Calculated properties

Crystal & Method & Result \\
\hline
cyclo[CH2CH2CH2CH2CH2CH2] adsorbed on Ir(211) & rev-vdW-DF2 & longest C-C bond length within the adsorbate 1.53 Å; C-H bond length within the adsorbate 1.15 Å \\
Ti(HN(CH3)2)(N(CH3)2)2Cp(NH) adsorbed on N/Ti-terminated TiN(100) & rev-vdW-DF2 & longest C-C bond length within the adsorbate 1.43 Å; Ti-C bond length within the adsorbate 2.64 Å \\
adsorbate cyclo[C(CH3)CH2CH2CH2CH] on an Al3Sc(111) slab with Al and Sc both in the terminating layer & rev-vdW-DF2 & longest C-C bond length within the adsorbate 1.54 Å \\
CH3CH(CH2)NC(CH3)NCH(CH3)CH3 on Al/Co-terminated CoAl(110) & rev-vdW-DF2 & longest C-C bond length within the adsorbate 1.55 Å; longest C-N bond length within the adsorbate 1.51 Å \\